Calculated properties

aqueous [Pt(NH3)2(OH)4], octahedral, singlet by B3LYP-D4/C-PCM with 12 explicit outer waters → ⟨r(Pt–NH₃)⟩ 2.064 Å, average Pt–O(hydroxide) bond length 2.025 Å, number of H-bonds donated by the solute to the outer waters 8, no. of H-bonds accepted from outer H₂O 8